{"compound": "(010)-oriented K2PtS2 surface", "space_group": "Immm", "system": "6.9 Å film", "method": "DFT-PBE", "remark": "doubtful: it includes the strain energy of another functional's geometry", "γ_surf [J m⁻²]": 0.44}